Within PET-OMAD-S (machine-learned potential), anti-ThCr2Si2-type La2BiO2 (+2.25% shear strain between [001] and [100]) is found to have an energy relative to the unstrained cell of 0.481 meV/atom and a shear stress of 0.350 GPa.

Within r²SCAN, SnS2 (space group Fd-3m) is found to have a shear modulus (Hill average) of 29.82 GPa, a Young's modulus (Hill average) of 73.32 GPa, an elastic constant C11 of 72.15 GPa, an elastic constant C12 of 31.70 GPa and an elastic constant C44 of 38.68 GPa.